Compound	Space group	System	Method	Result
CuF₆Fe	Fm-3m, No. 225	-	DFT-HSE06	max. abs. magnetic moment per Fe atom (within atomic spheres) 4.04 μB; max. abs. magnetic moment per Cu atom (within atomic spheres) 1.28 μB
PdPt7Bi2Sb2	I4/mmm	-	DFT-r2SCAN	imaginary part of the interband dielectric function at 3 eV 12; imaginary part of the interband dielectric function at 5 eV 5.7
As₄GeY₅	I4/m, No. 87	-	DFT-r2SCAN	lightness in the CIE L*a*b* color space 63; colour parameter a* 2; CIELAB yellow-blue coordinate b* 0.00; CIE 1976 a,b chroma 2
AgO₂Pd	Pmna, No. 53	-	r²SCAN shifted to the HSE06 gap	calculated E_onset − E_g 0.10 eV; direct absorption edge (α = 10 μm⁻¹) 1.56 eV; optical absorption coefficient for vertical transitions at a wavelength of 589 nm 25 per μm; ideal PCE at 0.5 μm absorber thickness (direct transitions only) 29.1 %
Ga₅IrLa	P4/mmm, No. 123	-	DFT-r2SCAN	G 55.6 GPa; Young's modulus (Y) 139 GPa; Poisson's ratio 0.25; crystallographic density D_x 8.27 g cm⁻³; incompressibility K 91.9 GPa; universal anisotropy factor A_U 0.13
HfZrSb	I4/mmm	121Sb Mössbauer spectrum	DFT-r2SCAN	antimony isomer shift referenced to InSb 2.64 mm/s; Sb quadrupole coupling constant 1.30 mm/s; EFG V_zz (Sb) -2.97 ×10²¹ V/m²; quadrupole asymmetry parameter for antimony 0.00
Rh₂Sc₃Si₂	Pbcm, No. 57	-	DFT-r2SCAN	volume 17.6 Å³ per atom
C₇H₁₂O₄	C2, No. 5	-	r²SCAN+rVV10	minimum hydrogen–oxygen bond distance d_min 0.98 Å; minimum carbon–hydrogen bond distance d_min 1.09 Å; minimum carbon–oxygen bond distance d_min 1.22 Å
AlCu₄Ge₃Sr₂	P-4m2, No. 115	-	DFT-r2SCAN	volume 18.4 Å³ per atom
K₄O₄Pt	C2/m, No. 12	-	DFT-r2SCAN	volume 18.7 Å³ per atom
NiPt₂Rh	I4/mmm, No. 139	-	DFT-r2SCAN	imaginary part of the interband dielectric function at 3 eV 14; imaginary part of the interband dielectric function at 5 eV 4.9
HgSnGeO5	C2/c	-	DFT-r2SCAN	m*_DOS (electrons) 0.29 m0; N_C (300 K) 3.9e+18 cm^-3; energy separation between the two lowest conduction bands 2.78 eV; m_h* 5.5 m0; hole density-of-states effective mass 12 m0; effective DOS N_v (T = 300 K) 1e+21 cm^-3
As₂C₂NbTa₃	P3m1, No. 156	-	DFT-r2SCAN	average Bader volume of Ta 12.5 Å^3; average Bader volume of Nb 12.6 Å^3; average Bader volume of C 11.8 Å^3; average Bader volume of As 20.2 Å^3
Rb2ZrAt6	Fm-3m	-	DFT-HSE06	calculated smallest direct gap 2.10 eV; calculated band gap with SOC 1.50 eV; calculated E_g^dir (with SOC) 1.50 eV
Tl2MgPu3O12	C2/m	-	DFT-r2SCAN	magnetic moment per atom 0.00 μB/atom
As₃InLa₂Pd₄	P-4m2, No. 115	-	DFT-r2SCAN	enthalpy of formation -0.97 eV/atom